DFT results

Cu$_{2}$O$_{4}$Y (#88), (110)-oriented surface, O-terminated, with 2 Cu beneath by DFT (r2SCAN) => work function Φ 5.49 eV
BCr$_{2}$ (#140), isolated Si solute atom by DFT (r2SCAN) (remark: it replaces Cr) => enthalpy of solution at saturation 0.70 eV, ΔV on adding the solute 0.7 Å³ per solute atom
S$_{9}$Sb$_{8}$Se$_{3}$ (#2), F-on-Se substitution, site multiplicity 2, Wyckoff letter i, coordinates 0.27, 0.3, 0.29 by hybrid DFT (HSE06) => ε(+/-) − E$_{v}$ 1.30 eV, E$_{c}$ − ε(+/-) 0.38 eV
CoO$_{6}$Sr$_{2}$Ta (#225), missing O atom, under the most favorable growth conditions for the defect by r2SCAN with HSE06 band edges (remark: further charges may be stable) => formation energy E$_{f}$ of the defect with charge +2 for a Fermi level at the top of the valence band -2.65 eV, formation energy E$_{f}$ of the defect with charge +1 for a Fermi level at the top of the valence band -0.78 eV, formation energy E$_{f}$ of the defect with charge 0 for a Fermi level at the top of the valence band 2.30 eV